DFT results

According to DFT-r2SCAN, the (101) surface of Mg2ZnN2 (I4/mmm) has a surface energy of 0.81 J/m2.
At the r2SCAN, for the best-conducting or the mean polarisation level, BaCaNb2O6 (Pmn21) shows an energy of the lowest plasmon for the best-conducting or the mean polarisation of 2.10 eV.
According to r2SCAN+rVV10, Cs2SiICl3 (Pnma) has a theoretical band gap of 2.77 eV.
According to DFT-r2SCAN, BaSi(PO4)2 (C2/m) has a lattice thermal conductivity in its best direction at 600 K by the Boltzmann equation in r2SCAN of 4.30 W/(m K).
At the phonons alone in r2SCAN, at 300 K level, Heusler ScCu2Al (spin-orbit: if heavy) shows a phonon-limited resistivity at 300 K of 13.41 μΩ cm and a mean free path of electrons at 300 K in r2SCAN, with any correction for spin-orbit coupling of 10.2 nm.
At the DFT-HSE06 level, Cd3I5Cl (P31m) shows a theoretical band gap of 3.41 eV.
According to DFT-r2SCAN, AlP (Iba2) has a volume of 21.1 Å³/atom.
According to Boltzmann equation in PET-MAD, on a structure that the potential relaxed and DFT didn't, Ag2BeSiS4 (I-42m) (temperature: 300) has a share of the lattice thermal conductivity that is tunnelling between modes at 300 K by the Boltzmann equation in a learned potential of 10.93 %, a share of the heat-carrying phonons' scattering that is by four-phonon collisions at 300 K by the Boltzmann equation in a learned potential of 29.9 %, a free path beyond which half of the heat is carried at 300 K by the Boltzmann equation in a learned potential of 9.3 nm, a lattice thermal conductivity along a at 300 K by the Boltzmann equation in a learned potential of 3.06 W/(m K), a lattice thermal conductivity along b at 300 K by the Boltzmann equation in a learned potential of 3.06 W/(m K) and a lattice thermal conductivity along c at 300 K by the Boltzmann equation in a learned potential of 1.17 W/(m K).
According to r2SCAN+rVV10, ordered In0.5Ga0.375Al0.125 (I4/mmm) has a magnetic moment of 0.00 μB/atom.
According to DFT-r2SCAN, Cu4Si2SeS5 (P1) has a shear modulus of 38 GPa and a Young's modulus of 98 GPa.
According to Boltzmann equation in r2SCAN, MoSi2 (Cccm) has a share of the lattice thermal conductivity that is tunnelling between modes at 300 K by the Boltzmann equation in r2SCAN of 1.36 % and a mean width of the phonons, as a share of their frequency, at 300 K by the Boltzmann equation in r2SCAN of 0.33 %.
According to at 0 K, the Pockels tensor, Na2SbAsSe4 (P-1) has a largest clamped Pockels coefficient r of 0.00 pm/V, a clamped n³r over the permittivity along the field in the best direction of 0.00 pm/V and a largest clamped n³r of 0.00 pm/V.